Simulation summary

LAK + Boltzmann transport with a constant mean free path predicts that rock-salt ScS in Fm-3m (r2SCAN structure) (remark: the same calculation in r2SCAN missed its lab check) has a normal Hall coefficient at 295 K (low field, negative for n-type conduction) of -1.76 ×10⁻¹⁰ m³/C.
r2SCAN + spin-orbit coupling + Boltzmann transport with a constant mean free path predicts that Zr3Cu4Ge2 in P-62m (r2SCAN structure) (remark: the same calculation in r2SCAN missed its lab check) has an ordinary Hall effect (OHE) coefficient in a weak a-axis magnetic field at 295 K (negative for electrons) of -11.5 ×10⁻¹⁰ m³/C, a low-field ordinary Hall coefficient RH at 295 K for B ∥ c of -7.64 ×10⁻¹⁰ m³/C and an ordinary ⟨RH⟩ (295 K, B → 0, orientation average) of -10.2 ×10⁻¹⁰ m³/C.
PBEsol + Boltzmann transport with a constant mean free path gives D024 Pt₃Zr (r2SCAN structure) (remark: the same calculation in r2SCAN missed its lab check; a component's sign depends on the scattering that is assumed; so anisotropic that a polycrystal's value can lie far from the mean) an ordinary Hall effect (OHE) coefficient in a weak a-axis magnetic field at 295 K (negative for electrons) of -10.5 ×10⁻¹⁰ m³/C, a low-field ordinary Hall coefficient RH at 295 K for B ∥ c of 36.0 ×10⁻¹⁰ m³/C and an ordinary ⟨RH⟩ (295 K, B → 0, orientation average) of 5.00 ×10⁻¹⁰ m³/C.
HSE06 + Boltzmann transport with a constant relaxation time gives Mo₅SiB₂ in I4/mcm (r2SCAN structure) (remark: the same calculation in r2SCAN missed its lab check on Hall coefficients for a constant mean free path) an ordinary Hall effect (OHE) coefficient in a weak a-axis magnetic field at 295 K (negative for electrons) of -0.754 ×10⁻¹⁰ m³/C, a low-field ordinary Hall coefficient RH at 295 K for B ∥ c of -3.02 ×10⁻¹⁰ m³/C and an ordinary ⟨RH⟩ (295 K, B → 0, orientation average) of -1.51 ×10⁻¹⁰ m³/C.
LAK + Boltzmann transport with a constant relaxation time predicts that orthorhombic RuZrP (r2SCAN structure, axes b < a < c) (remark: the same calculation in r2SCAN missed its lab check on Hall coefficients for a constant mean free path) has an ordinary Hall effect (OHE) coefficient in a weak a-axis magnetic field at 295 K (negative for electrons) of -0.842 ×10⁻¹⁰ m³/C, an ordinary Hall coefficient R0 at 295 K in a weak field parallel to b (negative for electron-like carriers) of 0.148 ×10⁻¹⁰ m³/C, a low-field ordinary Hall coefficient RH at 295 K for B ∥ c of -0.397 ×10⁻¹⁰ m³/C and an ordinary ⟨RH⟩ (295 K, B → 0, orientation average) of -0.364 ×10⁻¹⁰ m³/C.
PBEsol + Boltzmann transport with a constant relaxation time gives PdMgY in P-62m (r2SCAN structure) (remark: the same calculation in r2SCAN missed its lab check on Hall coefficients for a constant mean free path; the mean Hall coefficient's sign depends on the scattering that is assumed; so anisotropic that a polycrystal's value can lie far from the mean) an ordinary Hall effect (OHE) coefficient in a weak a-axis magnetic field at 295 K (negative for electrons) of -1.34 ×10⁻¹⁰ m³/C, a low-field ordinary Hall coefficient RH at 295 K for B ∥ c of -5.00 ×10⁻¹⁰ m³/C and an ordinary ⟨RH⟩ (295 K, B → 0, orientation average) of -2.56 ×10⁻¹⁰ m³/C.
LAK + Boltzmann transport with a constant relaxation time gives MoSi2-type Hf2Cu in I4/mmm (r2SCAN structure) (remark: the same calculation in r2SCAN missed its lab check on Hall coefficients for a constant mean free path; a component's sign depends on the scattering that is assumed) an ordinary Hall effect (OHE) coefficient in a weak a-axis magnetic field at 295 K (negative for electrons) of 8.90 ×10⁻¹⁰ m³/C, a low-field ordinary Hall coefficient RH at 295 K for B ∥ c of 0.464 ×10⁻¹⁰ m³/C and an ordinary ⟨RH⟩ (295 K, B → 0, orientation average) of 6.09 ×10⁻¹⁰ m³/C.
LAK + Boltzmann transport with a constant relaxation time predicts that alpha′-InAg₃ (r2SCAN structure) (remark: the same calculation in r2SCAN missed its lab check on Hall coefficients for a constant mean free path) has a normal Hall coefficient at 295 K (low field, negative for n-type conduction) of -0.269 ×10⁻¹⁰ m³/C.